First-principles data

* the gas-phase dissociative ionization e⁻ + TiH3Cl → TiH2Cl + H⁺ + 2 e⁻: B2GP-PLYP-D3(BJ)//ωB97X-D3(BJ) (remark: not checked against measurements) 0 K thermochemical threshold energy 15.82 eV
* gas-phase dissociative electron attachment e⁻ + MoCl4(NEtMe) → MoCl4⁻ + NEtMe: PBE0-D3(BJ)//ωB97X-D3(BJ) (remark: not checked against measurements) 0 K thermochemical threshold energy -0.94 eV
* gas-phase dissociative electron attachment e⁻ + Ta(iPr)Cl4 → TaCl4⁻ + iPr: r²SCAN-D4//ωB97X-D3(BJ) (remark: not checked against measurements; a ground state's spin is unsure) 0 K thermochemical threshold energy 0.26 eV
* gas-phase dissociative electron attachment e⁻ + SiMe3(NHMe) → SiMe2(NHMe) + CH3⁻: PBE0-D3(BJ)//ωB97X-D3(BJ) (remark: not checked against measurements) 0 K thermochemical threshold energy 3.79 eV
* dissociative (e,2e) ionization of gas-phase GeH$_{3}$(SH) to SH⁺ and neutral GeH$_{3}$: ωB97M-V//ωB97X-D3(BJ) (remark: not checked against measurements) 0 K thermochemical threshold energy 13.67 eV
* gas-phase DEA reaction TaCl$_{2}$(OH) + e⁻ → TaCl(OH) + Cl⁻: PBE0-D3(BJ)//ωB97X-D3(BJ) (remark: not checked against measurements; a ground state's spin is unsure) 0 K thermochemical threshold energy 1.30 eV
* the gas-phase dissociative ionization e⁻ + BaI → Ba + I⁺ + 2 e⁻: B2GP-PLYP-D3(BJ)//ωB97X-D3(BJ) (remark: not checked against measurements; the neutral has a lower form) 0 K thermochemical threshold energy 13.76 eV
* Te(SH)(g) + e⁻ → Te(g) + SH⁻(g): B2GP-PLYP-D3(BJ)//ωB97X-D3(BJ) (remark: not checked against measurements) 0 K thermochemical threshold energy 0.05 eV
* gas-phase dissociative ionization e⁻ + HfEt(NMe2) → HfEt⁺ (rearranged) + NMe2 + 2 e⁻: ωB97M-V//ωB97X-D3(BJ) (remark: not checked against measurements; the spin-orbit correction may lower a closed shell slightly too much; spin-contaminated) 0 K thermochemical threshold energy 10.20 eV
* capture of a free electron by vapor-phase GeF$_{3}$(NH$_{2}$) with dissociation to GeF$_{3}$⁻ + NH$_{2}$: r²SCAN-D4//ωB97X-D3(BJ) (remark: not checked against measurements) 0 K thermochemical threshold energy -0.01 eV
* gas-phase dissociative electron attachment e⁻ + HfEt → Hf + C2H5⁻: ωB97M-V//ωB97X-D3(BJ) (remark: not checked against measurements; an atom's spin-orbit lowering may be too small) 0 K thermochemical threshold energy 2.95 eV
* the gas-phase dissociative ionization e⁻ + MoClBr4 → MoClBr3 + Br⁺ + 2 e⁻: PBE0-D3(BJ)//ωB97X-D3(BJ) (remark: not checked against measurements) 0 K thermochemical threshold energy 13.01 eV
* gas-phase ion-pair formation e⁻ + SiMe(NH2)3 → Si(NH2)3⁺ + CH3⁻ + e⁻: PBE0-D3(BJ)//ωB97X-D3(BJ) (remark: not checked against measurements) 0 K thermochemical threshold energy 9.35 eV
* gas-phase ion-pair formation e⁻ + PCl2(NEt2) → PCl2⁻ + NEt2⁺ (rearranged) + e⁻: B2GP-PLYP-D3(BJ)//ωB97X-D3(BJ) (remark: not checked against measurements) 0 K thermochemical threshold energy 6.63 eV
* gas-phase dissociative ionization e⁻ + Sn(OH)(dmap) → Sn(OH) + dmap⁺ (rearranged) + 2 e⁻, dmap: 1-dimethylamino-2-propoxo: r²SCAN-D4//ωB97X-D3(BJ) (remark: not checked against measurements) 0 K thermochemical threshold energy 9.01 eV
* the gas-phase dissociative electron attachment e⁻ + SnH2(NHMe2) → SnH2⁻ + HNMe2: B2GP-PLYP-D3(BJ)//ωB97X-D3(BJ) (remark: not checked against measurements) 0 K thermochemical threshold energy -0.03 eV
* the gas-phase dissociative ionization e⁻ + CHFBr → CHBr + F⁺ + 2 e⁻: PBE0-D3(BJ)//ωB97X-D3(BJ) (remark: not checked against measurements; a ground state's spin is unsure) 0 K thermochemical threshold energy 22.47 eV
* gas-phase dissociative electron attachment e⁻ + MgCp → Mg + Cp⁻: r²SCAN-D4//ωB97X-D3(BJ) (remark: not checked against measurements) 0 K thermochemical threshold energy 0.44 eV
* gas-phase dissociative ionization e⁻ + GaMeF → GaF⁺ + CH3 + 2 e⁻: PBE0-D3(BJ)//ωB97X-D3(BJ) (remark: not checked against measurements) 0 K thermochemical threshold energy 11.27 eV
* S⁻ + MoS⁺ ion-pair channel of gas-phase MoS$_{2}$ under electron impact: PBE0-D3(BJ)//ωB97X-D3(BJ) (remark: not checked against measurements) 0 K thermochemical threshold energy 9.89 eV
* gas-phase dissociative ionization e⁻ + NHSiMe3 → (CH3)2SiNH + CH3⁺ + 2 e⁻, parent molecule: trimethylsilylaminyl radical: ωB97M-V//ωB97X-D3(BJ) (remark: not checked against measurements) 0 K thermochemical threshold energy 11.55 eV
* gas-phase dissociative electron attachment e⁻ + pyrazine → C4H3N2⁻ (SMILES [c]1cnccn1) + H: ωB97M-V//ωB97X-D3(BJ) (remark: not checked against measurements) 0 K thermochemical threshold energy 3.36 eV
* dissociative electron ionisation of isolated Rh(C$_{2}$H$_{4}$) (products: Rh, C$_{2}$H$_{4}$⁺, 2 e⁻): ωB97M-V//ωB97X-D3(BJ) (remark: not checked against measurements; a ground state's spin is unsure; an atom's spin-orbit lowering may be too small) 0 K thermochemical threshold energy 12.06 eV
* gas-phase dissociative ionization e⁻ + ZrCp(NMe2) → Zr(NMe2)⁺ (rearranged) + Cp + 2 e⁻: ωB97M-V//ωB97X-D3(BJ) (remark: not checked against measurements) 0 K thermochemical threshold energy 10.11 eV
* dissociative (e,2e) ionization of gas-phase HfF$_{3}$(NH$_{3}$) to NH$_{3}$⁺ and neutral HfF$_{3}$: CCSD(T)//ωB97X-D3(BJ) (remark: not checked against measurements) 0 K thermochemical threshold energy 11.02 eV
* gas-phase dissociative electron attachment e⁻ + AlMe(OH2) → Al(OH2)⁻ (rearranged) + CH3: PBE0-D3(BJ)//ωB97X-D3(BJ) (remark: not checked against measurements) 0 K thermochemical threshold energy 0.22 eV
* the gas-phase dissociative ionization e⁻ + SeHMe → SeH + CH3⁺ + 2 e⁻: PBE0-D3(BJ)//ωB97X-D3(BJ) (remark: not checked against measurements) 0 K thermochemical threshold energy 12.64 eV
* gas-phase ion-pair formation e⁻ + Ru(PhEt)(cod) → Ru(cod)⁻ + PhEt⁺ + e⁻, PhEt: ethylbenzene, cod: 1,5-cyclooctadiene: PBE0-D3(BJ)//ωB97X-D3(BJ) (remark: not checked against measurements) 0 K thermochemical threshold energy 10.87 eV
* the gas-phase ion-pair formation e⁻ + AlHEt → AlEt⁺ + H⁻ + e⁻: r²SCAN-D4//ωB97X-D3(BJ) (remark: not checked against measurements) 0 K thermochemical threshold energy 8.82 eV
* gas-phase ion-pair formation e⁻ + Te(SMe)2 → Te(SMe)⁺ + SMe⁻ + e⁻: ωB97M-V//ωB97X-D3(BJ) (remark: not checked against measurements; a ground state's spin is unsure) 0 K thermochemical threshold energy 8.51 eV
* dissociative ionization of gaseous BiH by electron impact to form Bi⁺ + H + 2 e⁻: B2GP-PLYP-D3(BJ)//ωB97X-D3(BJ) (remark: not checked against measurements; an atom's spin-orbit lowering may be too small) 0 K thermochemical threshold energy 9.35 eV
* gas-phase dissociative ionization e⁻ + Si(iBu)F3 → Si(iBu)F2 + F⁺ + 2 e⁻: PBE0-D3(BJ)//ωB97X-D3(BJ) (remark: not checked against measurements) 0 K thermochemical threshold energy 24.20 eV